Simulation summary

monoanion [YF₃(OH)(H₂O)₂]⁻ in water solution, distorted octahedral, singlet
functional: ωB97M-V/SMD//B3LYP-D4 with no outer waters
lowest Wiberg bond order from Y to F: 0.51
highest Wiberg bond order from Y to F: 0.56
Wiberg bond order from Y to hydroxide: 0.61
Wiberg bond order from Y to water: 0.25

monoanion [YF₄(H₂O)₃]⁻ in water solution, distorted capped trigonal prismatic, singlet
functional: ωB97M-V/SMD//B3LYP-D4 with no outer waters
lowest Wiberg bond order from Y to F: 0.39
highest Wiberg bond order from Y to F: 0.56
lowest Wiberg bond order from Y to water: 0.20
highest Wiberg bond order from Y to water: 0.25